Simulation summary

| formula | space group | system | theory | remark | aggregate shear-wave velocity VS [km s⁻¹] | θD from elastic constants [K] |
|---|---|---|---|---|---|---|
| Cs3PSeS2 | Cm | Cm order with 33% unlike pairs | PET-MAD-S 1.6 (machine-learned potential) | - | 1.332 | 134.5 |
| CdCrRh4Ga2 | No. 123 | - | PBEsol | - | 2.652 | 367.9 |
| TaTi3O8 | No. 148 | - | PBEsol | - | 3.680 | 575.6 |
| Mn3Al3SiGe2 | No. 38 | - | MACE-MPA-0 (machine-learned potential) | - | 3.731 | 527.5 |
| ScMn2Zn4 | No. 139 | - | PBEsol | not the ground state | 2.921 | 397.3 |
| SrCaNI | No. 164 | - | PBEsol | - | 2.591 | 296.5 |
| V2Fe2PtNi3 | I4mm | on the lattice of Mn2Fe2PtNi3 | r2SCAN | doubtful: it relaxed to a cell whose proportions differ from the given one's by over 8% | 2.616 | 375.7 |
| Zn2SnAs3 | No. 8 | chemically ordered, Cm | MACE-MPA-0 (machine-learned potential) | - | 1.915 | 217.4 |
| Sc2AlN3 | No. 36 | - | PBEsol | - | 4.425 | 642.0 |
| MgFe2O4 | Imma | - | HSE06 | - | 4.352 | 662.4 |
| CaCoGe | No. 62 | pressurized to 6 GPa | HSE06 | - | 3.085 | 405.2 |
| NaLi3ZrSe2S2 | No. 35 | - | PBEsol | - | 1.744 | 197.6 |
| Sc2AsSb | No. 74 | - | MACE-MPA-0 (machine-learned potential) | - | 2.959 | 342.9 |
| NpOs2Si2 | I4/mmm | - | PBEsol | - | 2.184 | 288.6 |
| Rh3VAs4 | No. 6 | - | r2SCAN | - | 2.786 | 370.4 |
| Y2MnNi4P3 | No. 115 | - | PBEsol | - | 3.317 | 458.6 |
| ZrCoNi6 | No. 123 | - | r2SCAN | - | 2.982 | 436.9 |
| Rb2SiSb2 | Ibam | - | r2SCAN | - | 1.439 | 140.5 |
| SmFe2C2 | I4/mmm | - | PBEsol | - | 3.306 | 483.2 |
| MoAu2 | Immm | - | PBEsol | - | 1.804 | 239.8 |
| Mn2CrGeS6 | No. 146 | - | PBEsol | - | 3.716 | 491.8 |
| PNO | No. 24 | - | HSE06 | - | 4.705 | 657.2 |
| CoNi5In2 | No. 139 | - | r2SCAN | - | 2.189 | 313.8 |
| Cs2Cu2HfSe4 | No. 1 | - | MACE-MPA-0+D3(BJ) (machine-learned potential) | - | 1.340 | 145.1 |
| Cs3KAg2Sb2 | No. 6 | - | HSE06 | - | 1.158 | 111.8 |
| Ti2PtSiGe | No. 87 | - | PET-OMat-S (machine-learned potential) | - | 3.129 | 416.3 |
| AuAg | P21/m | - | r2SCAN | - | 1.445 | 187.6 |
| HfGe | Immm | - | PBEsol | - | 2.234 | 280.3 |
| Ti2RuNi2Pt5 | P4/mmm | - | PBEsol | - | 2.699 | 373.6 |
| Al5Ga3P4As4 | No. 8 | - | PBEsol | - | 3.362 | 397.0 |
| TaW2Mo5 | No. 123 | - | EAM (force field) | - | 3.024 | 399.5 |
| K3Ag2AuAs2 | No. 13 | - | PET-OMat-S (machine-learned potential) | - | 1.341 | 145.8 |